Calculated properties

Formula; Space group; Case; Theory; Remark; Result
adsorbate-free W(110) surface; -; ordered monolayer of the carboxylic acid C13H10O2 (R-COOH → RCOO* + ½ H2, R = biphenyl-4-yl); rev-vdW-DF2; "not checked against measurements; a small difference, which magnifies errors; at one density or more, a carboxylate has bent over, and binds through its carbon too"; differential reaction energy per molecule from 3.54 to 4.04 molecules/nm² (negative = favorable) -3.0 eV
Sb(OH)⁻ + OH channel of dissociative attachment to Sb(OH)2 in the gas phase; -; -; CCSD(T)//ωB97X-D3(BJ); not checked against measurements; thermochemical threshold at 0 K 2.33 eV
β-Si3N4(0001) with NH2 and NH coverages of 6.0 and 6.0 nm⁻²; -; etch step (*N)2(*NH)SiBr + HF(g) → (*N)2(*NH)SiF + HBr(g) (HF replacing Br), 1.50 nm² cell; transition-state theory on HSE06-D3(BJ)//r2SCAN+rVV10; r2SCAN+rVV10 missed its lab check on barriers; "log base 10 of the number of barrier crossings per second per open site from the gas at 250 °C and 1 Torr -5.7; log base 10 of the number of barrier crossings per second per open site from the gas at 600 °C and 1 Torr -2.0; log10 k (k in s⁻¹, reaction from the adsorbed state, 25 °C) -13.4; log10 k (k in s⁻¹, reaction from the adsorbed state, 250 °C) -1.8; log10 k (k in s⁻¹, reaction from the adsorbed state, 600 °C) 4.4"
SiH3SiH2/C54-TiSi2(111) (Si-terminated, Si precoverage 8.8 nm⁻²); -; 1.36 nm² cell; rev-vdW-DF2; -; "q_Bader(ads) 0.20 e; work-function difference between the surface with and without the adsorbate -0.26 eV; highest adsorbate normal-mode frequency (harmonic approximation) 2163 1/cm"
monoclinic Ga2O3; -; defect pair of N at the O position and Cl at the O position, in its lowest form at each charge; DFT-HSE06; not checked against measurements; "ΔE^f (q = 0, hydrostatic, ΔV/V0 = -1.5%) 214 meV; ΔE^f (q = 0, hydrostatic, ΔV/V0 = +1.5%) -207 meV; strain-induced shift in formation energy under -2% in-plane biaxial strain on (001), charge state q = 0 345 meV; strain-induced shift in formation energy under +2% in-plane biaxial strain on (001), charge state q = 0 -294 meV; change in defect formation energy at -1% strain under uniaxial stress along [100], charge state 0 40 meV; change in defect formation energy at +1% strain under uniaxial stress along [100], charge state 0 -40 meV"
titanium on the zinc site with added hydrogen near the interface of a-Al2O3 on a-InGaZn4O7; -; 2.3 Å into the amorphous InGaZn4O7 from interface 1; HISS; "one site in one model; a metastable level in HSE06; the glass itself may hold the carrier; includes a wider rearrangement of the stack; the same calculation in HSE06 missed its lab check"; thermodynamic charge-state transition energy (+3/+2) measured from the valence band top of amorphous InGaZn4O7 2.75 eV
two-atom system of uncharged Nb and La in free space; -; lowest electronic state found, classical scattering by the repulsive part of the potential, by centre-of-mass energy; scalar-relativistic ωB97M-V; not checked against measurements; "σMT(E = 100 eV) 5.36 Å²; σMT(E = 300 eV) 3.49 Å²; σMT(E = 1000 eV) 1.93 Å²; σMT(E = 3000 eV) 1.05 Å²"
dissociative electron attachment to gas-phase CHF2CN yielding H⁻ and CF2CN; -; parent molecule: difluoroacetonitrile; CCSD(T)//ωB97X-D3(BJ); not checked against measurements; thermochemical threshold at 0 K 3.44 eV
alpha-As2Te3; -; Sb at the Te position, on the 4i site with 3 As neighbours at a mean 2.82 Å; DFT-HSE06; "spin-orbit coupling matters here, and is left out; a charge may not be stable; this method missed its lab check"; "ε(+/-) − Ev 0.10 eV; Ec − ε(+/-) 0.66 eV"
CaSi; Cmcm; 0.2 at.% excess Ca; r2SCAN + dilute-defect thermodynamics; "this method missed its lab check on diffusion in compounds; uses lower magnetic states in which it wasn't relaxed"; effective Arrhenius activation energy at 300 °C for vacancy-mechanism diffusion along [010] via V_Ca, vacancy formation included 4.03 eV
the gas-phase dissociation BOCl → BCl + O; -; -; PBE0-D3(BJ)//ωB97X-D3(BJ); not checked against measurements; BDE at 0 K 8.24 eV
non-crystalline In-Zn oxide of metal composition In:Zn = 1:2; -; O atom (bonded to 2 In and 1 Zn at 1.89 to 2.11 Å), defect-free, quenched sample 1; LAK on r2SCAN geometries; "such values missed their lab check; a learned potential made the glass"; C_Q (e²qQ/h) of ¹⁷O 4.44 MHz